| Crystal | Space group | Functional | Bader partial charge averaged over Ca sites [e] | Bader partial charge averaged over Zn sites [e] | Bader partial charge averaged over Ga sites [e] | Bader partial charge averaged over Al sites [e] |
|---|---|---|---|---|---|---|
| Al2GaZnCa | #107 | r²SCAN | 1.38 | -1.45 | -1.81 | 0.94 |